Simulation summary

Formula, Symmetry, Method, Remark, Result
Sr₂H₂BrI, P4mm, HSE06, -, computed energy band gap 4.52 eV
BClBrI, P2₁/m, HSE06+D3, without LO-TO splitting, ω_max(Γ) 904 1/cm
AgGaTe₂O₈, C2/m, r2SCAN, -, ρ_calc 5.447 g/cm3; average distance from each atom to its closest neighbor 1.879 Å; a-axis length 8.303 Å; b-axis lattice constant 5.716 Å; c 7.214 Å; conventional-cell β 92.78 °
MgMoRh2, P4/mmm, PBEsol, -, second-order elastic constant C33 221.1 GPa; second-order elastic constant C44 121.8 GPa; ν (Hill average) 0.267; aggregate compressional wave velocity VP 5.782 km/s; polycrystalline transverse sound velocity 3.259 km/s; ΘD (elastic) 442.3 K
Ta₃ZrTi₂N₆, P4/mmm, PET-OMat-S (machine-learned potential), -, formation energy -1.36 eV/atom
Ti3TaSn2, P-3m1, PET-MAD-S 1.6 (machine-learned potential), -, B0 132 GPa
Mg₄As₂O, I4/mmm, WC, -, CBM effective mass 0.27 m₀
BaAl₄, I4/mmm, PBEsol, "doubtful: differences from other cells or methods may come from unequal k-meshes, smearings or other settings", orientation-averaged linear thermal expansion coefficient αL(300 K) 13.99 ppm/°C; overall Grueneisen parameter (T = 300 K) 1.384